First-principles data

Compound  Symmetry  Case  Functional  Result
Hf3C2  C2/m  -  r2SCAN+rVV10  elastic shear modulus 128 GPa; Young's modulus of elasticity 311 GPa
Zr6CN  P-31c  dilute As solute  r²SCAN  E_sol(As) -1.96 eV; heat of solution of arsenic at its solubility limit 1.38 eV; change in crystal volume on incorporating a single arsenic impurity 16.0 Å³
tetragonal Cu6 Sc1 Si2  P4/mmm  -  r²SCAN  magnetization M 0.0 μB/atom
hexagonal Na1 Tl1  P6₃/mmc  (101̄1) surface plane  r2SCAN+rVV10  surface formation energy 0.4 J m-2